{"formula": "Ti(C2H4)Cl3(ads) → TiCl3(ads) + C2H4(ads) on γ-TiAl(110) with Al termination", "xc": "optB88-vdW//rev-vdW-DF2", "remark": "this method puts whole depositions too far uphill", "reaction energy with each species adsorbed separately [eV]": 0.63}
{"formula": "SiCl* + H* → HCl* + Si* on an Si-terminated Mo3Si(110) slab", "xc": "RPBE//rev-vdW-DF2", "remark": "not checked against measurements", "reaction energy with each species adsorbed separately [eV]": 0.84}
{"formula": "Mo(110) bearing 3.6 terrace Cl per nm²", "case": "etch step *MoOCl + *Cl → MoOCl2(g) (the Mo is an adatom, and takes Cl from the terrace), surface unit cell of 1.12 nm²", "xc": "r²SCAN+rVV10", "remark": "not checked against measurements", "ΔEr to the lowest-energy adsorbed product found [eV]": 0.42}
{"formula": "CH2CHCHCO(ads) → CHCHCHCO(ads) + H(ads) on the Ru(0001) surface", "xc": "rev-vdW-DF2", "remark": "not checked against measurements", "reaction energy with each species adsorbed separately [eV]": -0.38}
{"formula": "a-Al2O3", "case": "reaction Al-O + CH3OH → Al-OCH3 + H-O of one molecule with one Al-O bond, single 2.08 Å bond picked for low TS energy, attacked Al 5-fold coordinated by O, leaving O 3-fold coordinated by Al with its other bonds at 88° and 125° to this one", "xc": "rev-vdW-DF2 on r²SCAN+rVV10 geometries", "remark": "the same calculation in r2SCAN+rVV10 missed its lab check on reaction energies; a learned potential made the glass; other bonds change too; the search is unsure in glasses with a metal; the attacked bond doesn't fully break", "reaction energy relative to the gas-phase molecule and the pristine glass (negative = exothermic) [eV]": 0.91}
{"formula": "amorphous MoO3 with 4.1 OH per nm² (a model of molybdenum's native oxide)", "case": "reaction H2 → H* + H*, 1.46 nm² cell", "xc": "optB88-vdW//r²SCAN+rVV10", "remark": "not checked against measurements; one patch of a glass that a learned potential made", "ΔE, separated reactants → adsorbed products, annealed surface [eV]": 1.01}
{"formula": "dehydrated amorphous SiO2 with 1.4 free OH groups per nm² and strained, exposed Si atoms", "case": "reaction HfCp(NMe2)3 → Hf(C5H5)(NMe2)2* + NMe2* (opening one of the surface's Si-O bonds; HfCp(NMe2)3 = (cyclopentadienyl)tris(dimethylamido)hafnium), 1.45 nm² surface unit cell", "xc": "optB88-vdW//r²SCAN+rVV10", "remark": "not checked against measurements; one patch of a glass that a learned potential made; the slab has a lower form", "reaction energy from the separated reactants to the adsorbed products [eV]": -3.85}
{"formula": "the reaction CH3CH2CH2* → CH3CHCH2* + H* on Rh(211)", "xc": "rev-vdW-DF2", "remark": "not checked against measurements", "reaction energy with each species adsorbed separately [eV]": -0.52}
{"formula": "otherwise chlorine-covered silicon (001)-(2×1) surface with SB steps in the rebonded configuration", "case": "reaction Cl* + H* → HCl(g) (recombinative desorption) at two neighbouring rebonded atoms at a step's foot (Si-Cl and Si-H), surface cell area 4.73 nm²", "xc": "HSE06-D3(BJ)//r²SCAN+rVV10 with a CCSD(T) cluster correction", "remark": "not checked against measurements", "surface reaction energy excluding product desorption [eV]": 2.95}
{"formula": "reaction Ti(N(CH3)2)2N* + H* → Ti(N(CH3)2)N* + HN(CH3)2* on N/Ti-terminated TiN(100)", "xc": "r²SCAN+rVV10//rev-vdW-DF2", "remark": "this method puts whole depositions too far uphill", "reaction energy with each species adsorbed separately [eV]": 1.12}
{"formula": "the reaction CH* → C* + H* on Ni/Si-terminated NiSi(010) (axes b < a < c)", "xc": "optB88-vdW//rev-vdW-DF2", "remark": "not checked against measurements", "reaction energy with each species adsorbed separately [eV]": 0.47}
{"formula": "clean (111) facet of Pt", "case": "reaction MoO2Cl2 → MoO2Cl* + Cl* at a full inhibitor layer of (dimethylamino)trimethylsilane (bound by SiMe3(NMe2) → SiC5H14N* + ½ H2; 1.8 per nm²), less one molecule per cell,, 1.67 nm² surface unit cell", "xc": "optB88-vdW//r²SCAN+rVV10", "remark": "not checked against measurements", "reaction energy from the separated reactants to the adsorbed products [eV]": -1.79}
{"formula": "loss of one N atom from adsorbed CH3CN to the Al/Ni-terminated NiAl(110) surface, leaving CH3C* and N*", "xc": "RPBE//rev-vdW-DF2", "remark": "not checked against measurements", "reaction energy with each species adsorbed separately [eV]": 0.32}
{"formula": "reaction AlH2* + CuCl* → AlH2Cl* + Cu* on Cu(111)", "xc": "r²SCAN+rVV10//rev-vdW-DF2", "remark": "this method puts whole depositions too far uphill", "reaction energy with each species adsorbed separately [eV]": -0.35}
{"formula": "Si27C18O45H54 model of porous organosilicate glass (SiCOH) with two methyls for every three silicon atoms", "case": "reaction Si-CH3 + HF → Si-F + CH4 of one molecule with one Si-CH3 bond, scission of a representative 1.84 Å bond, with 3 O and 1 C around the attacked silicon and 3 H and 1 Si around the leaving carbon, whose other bonds lie 111°, 111° and 111° from it", "xc": "PBE0-D3(BJ) on r²SCAN+rVV10 geometries", "remark": "the same calculation in r2SCAN+rVV10 missed its lab check on reaction energies; the glass is a bond-switching model", "E(reacted glass) + E(gas-phase by-product) − E(pristine glass) − E(gas-phase reactant) [eV]": -1.35}
{"formula": "amorphous Si3N4 film surface with NH2 and NH site densities of 4.3 and 4.3 nm⁻², respectively", "case": "reaction [CHO2]* + Hf(NMe2)4 → NMe2* + [CHO2]Hf(NMe2)3 (Hf(NMe2)4 = tetrakis(dimethylamido)hafnium) at a full inhibitor layer of HCOOH (bound by HCOOH + NH2* → CHO2* + NH3; 4.3 per nm²), 1.16 nm² surface unit cell", "xc": "ωB97M-V//r²SCAN+rVV10", "remark": "not checked against measurements; its edge-sharing tetrahedra may be unusually reactive; one patch of a glass that a learned potential made; other bonds change too; the slab has a lower form", "reaction energy from the separated reactants to the adsorbed products [eV]": -2.24, "overall energy change of reaction from isolated reactants to isolated products [eV]": -0.60}
{"formula": "Si0.5Ge0.5(100) 2×1 with a single H bonded to each dimer atom", "case": "etch step H(g) → H (on the site's own Si), with the surface's Ge-Si parted (the first reaction of H• near the Si-Ge dimer bond of (*Ge)2(*GeH)SiH), initial bond lengths at one Si site: Si–H 1.49 Å, Si–Ge 2.38, 2.39, 2.44 Å, cell area 1.22 nm²", "xc": "rev-vdW-DF2//r²SCAN+rVV10", "remark": "not checked against measurements; its electronic state is in doubt; one random arrangement of the alloy", "reaction energy from the separated reactants to the product [eV]": -1.35}
{"formula": "the reaction CH2CH* → CH2* + CH* on Ir(211)", "xc": "rev-vdW-DF2", "remark": "not checked against measurements", "reaction energy with each species adsorbed separately [eV]": -0.21}
{"formula": "reaction HF* → F* + H* on Al-terminated θ-CuAl2(001) precovered with 10.9 F per nm²", "case": "1.46 nm² surface supercell", "xc": "rev-vdW-DF2", "remark": "not checked against measurements; the surface itself rearranges; the layer rearranges into a lower form than its reference; the layer has a lower arrangement that the search missed; the search may have missed a lower arrangement of the layer; may include a further rebuilding of the surface", "reaction energy with each species adsorbed separately [eV]": -1.88}
{"formula": "organosilicate glass (SiCOH) with one methyl group to each Si (modelled as Si22C22O33H66)", "case": "reaction Si-CH3 + HF → Si-F + CH4 of one molecule with one Si-CH3 bond, mean over 3 typical bonds", "xc": "rev-vdW-DF2 on r²SCAN+rVV10 geometries", "remark": "the same calculation in r2SCAN+rVV10 missed its lab check on reaction energies; the glass is a bond-switching model", "E(reacted glass) + E(gas-phase by-product) − E(pristine glass) − E(gas-phase reactant) [eV]": -1.46}
{"formula": "clean C54-TiSi2(001)", "case": "reaction MoCl5 → MoCl4* + Cl* at a full inhibitor layer of butanethiol (bound by BuSH → C4H9S* + H*; 5.1 per nm²), less one molecule per cell,, 1.57 nm² surface unit cell", "xc": "optB88-vdW//r²SCAN+rVV10", "remark": "not checked against measurements; the slab has a lower form", "reaction energy from the separated reactants to the adsorbed products [eV]": -0.93}
{"formula": "reaction Ni(EtCp)2* → Ni(cyclo[C(CHCH3)CHCHCHCH])(EtCp)* + H* on Si-terminated NiSi2(111)", "xc": "RPBE//rev-vdW-DF2", "remark": "this method puts whole depositions too far uphill", "reaction energy with each species adsorbed separately [eV]": 0.33}
{"formula": "non-crystalline SiCN hydrogenated to 21 at.% H (cell formula Si46N32C26H28)", "case": "reaction Si-N + H2O → Si-OH + H-N of one molecule with one Si-N bond, single representative site, d(Si–N) = 1.79 Å, attacked Si coordination: 3 N + 1 C, leaving N coordination: 3 Si, ∠Si–N–Si = 116° and 120° to the breaking bond", "xc": "rev-vdW-DF2 on r²SCAN+rVV10 geometries", "remark": "the same calculation in r2SCAN+rVV10 missed its lab check on reaction energies; the glass is a bond-switching model; this glass's gap and easiest reactions may be those of defects; the attacked bond doesn't fully break", "reaction energy relative to the gas-phase molecule and the pristine glass (negative = exothermic) [eV]": 0.51}
{"formula": "H atom transfer from adsorbed CH3CHCH2 to the Si-terminated (112) surface of tetragonal WSi2, leaving CH3CHCH*", "xc": "r²SCAN+rVV10//rev-vdW-DF2", "remark": "not checked against measurements", "reaction energy with each species adsorbed separately [eV]": 0.03}
{"formula": "the reaction AlH(CH3)Cl* → AlH(CH3)* + Cl* on Al/Co-terminated CoAl(110)", "xc": "optB88-vdW//rev-vdW-DF2", "remark": "this method puts whole depositions too far uphill", "reaction energy with each species adsorbed separately [eV]": -0.24}
{"formula": "bare W(110)", "case": "reaction [S]* + Mo(NMe2)4 → NMe2* + [S]Mo(NMe2)3* (Mo(NMe2)4 = tetrakis(dimethylamido)molybdenum) at a full inhibitor layer of butanethiol (bound by BuSH → C4H9* + S* + ½ H2; 2.7 per nm²), less one molecule per cell,, 1.48 nm² cell", "xc": "optB88-vdW//r²SCAN+rVV10", "remark": "not checked against measurements", "reaction energy from the separated reactants to the adsorbed products [eV]": -1.03, "overall energy change of reaction from isolated reactants to isolated products [eV]": 1.73}
{"formula": "*AlH2I → *AlH2 + *I on Al3Ti(110) (Al-terminated)", "xc": "RPBE//rev-vdW-DF2", "remark": "this method puts whole depositions too far uphill", "reaction energy with each species adsorbed separately [eV]": 0.18}
{"formula": "amorphous Si2N2O functionalized with NH2 at 1.7/nm², OH at 3.4/nm² and NH at 3.4/nm²", "case": "reaction N-H* + Ge2H6 → N-GeH3* + GeH4, 1.18 nm² surface unit cell", "xc": "r²SCAN+rVV10", "remark": "not checked against measurements; its edge-sharing tetrahedra may be unusually reactive; one patch of a glass that a learned potential made; the slab has a lower form", "reaction energy from the separated reactants to the adsorbed products [eV]": -0.13, "overall energy change of reaction from isolated reactants to isolated products [eV]": 0.19, "product desorption energy [eV]": 0.32}
{"formula": "*CO2 → *CO + *O on Mo5Si3(110) (Si-terminated)", "xc": "rev-vdW-DF2", "remark": "not checked against measurements", "reaction energy with each species adsorbed separately [eV]": -1.43}
{"formula": "loss of one H atom from adsorbed CH3CNCH3 to the Al/Rh-terminated RhAl(110) surface, leaving CH3CNCH2* and H*", "xc": "optB88-vdW//rev-vdW-DF2", "remark": "not checked against measurements", "reaction energy with each species adsorbed separately [eV]": 0.67}
{"formula": "surface reaction CH2NH2* → CHNH2* + H* on the Si-terminated MnP-type RhSi(011) surface (axes b < a < c)", "xc": "rev-vdW-DF2", "remark": "not checked against measurements", "reaction energy with each species adsorbed separately [eV]": 0.43}
{"formula": "the reaction CH2N* → HCN* + H* on Al/Ir-terminated IrAl(110)", "xc": "rev-vdW-DF2", "remark": "not checked against measurements", "reaction energy with each species adsorbed separately [eV]": 0.30}